Calculated properties

Within HISS, the (110) surface of strontium carbonate (SrCO3) (space group Ama2) (10.7 Å film) is found to have an ionization potential of 7.6 eV. Within HISS, the (11-20) surface of NaSe (space group P63/mmc) (7.0 Å film) is found to have an ionization potential of 5.1 eV.